Formula & Space group & Method & Atomic volume [A^3/atom] \\
\hline
tetragonal CoRuTiP2 & I-4m2, tetragonal & r2SCAN+rVV10 & 12.9 \\